Computed values

## TiTa6Nb2 (P-3m1)
r²SCAN results
average DOS within approximately ±0.2 eV of the Fermi level: 1.354 states/eV per atom

## Zn4Al3 (P63/m), (0001) surface, 4.6 Å film
HLE17 results
remark: doubtful
average DOS within approximately ±0.2 eV of the Fermi level: 0.508 states/eV per atom

## V3CrMn(001) surface (#63), film 4.0 angstroms in thickness
r²SCAN+rVV10 results
average DOS within approximately ±0.2 eV of the Fermi level: 1.366 states/eV per atom

## IrZn8, film with its surfaces parallel to the (100) planes, roughly 8 Å in thickness, a {110} face of the cubic parent, outermost zinc substituted with silver
GGA-PBEsol results
average DOS within approximately ±0.2 eV of the Fermi level: 0.335 states/eV per atom

## USi3(111) surface (#221), film 11.5 angstroms in thickness
r²SCAN+rVV10 results
average DOS within approximately ±0.2 eV of the Fermi level: 0.927 states/eV per atom

## Sr2BiF2 (#139)
SOGGA results
average DOS within approximately ±0.2 eV of the Fermi level: 0.145 states/eV per atom

## Ag4Cu, (001) film, about 9 Å thick ({111} on the underlying cubic axes), with Zn for the outermost Ag
HSE results
remark: doubtful
average DOS within approximately ±0.2 eV of the Fermi level: 0.291 states/eV per atom

## V4Mo, (0001) film, about 9 Å thick ({111} on the underlying cubic axes), with Ta for the outermost V
GGA-PBEsol results
average DOS within approximately ±0.2 eV of the Fermi level: 1.520 states/eV per atom